{"compound": "Sr3As4O12Br2", "space_group": "P-3", "method": "r2SCAN+rVV10", "atomic volume [Å³ per atom]": 16.1}
{"compound": "IrAsS3", "space_group": "P2/m", "method": "r2SCAN+rVV10", "atomic volume [Å³ per atom]": 20.1}
{"compound": "Sr4TaP", "space_group": "P4/nmm", "method": "r2SCAN meta-GGA", "atomic volume [Å³ per atom]": 41.0}
{"compound": "Mn2TiO6", "space_group": "Pnc2, orthorhombic", "method": "r2SCAN+U", "atomic volume [Å³ per atom]": 9.5}